Simulation summary

At the GGA-PBEsol level, SrMg5S6 [C2/m, #12] shows a harmonic average of the effective mass of holes over crystal directions of 0.499 m_e.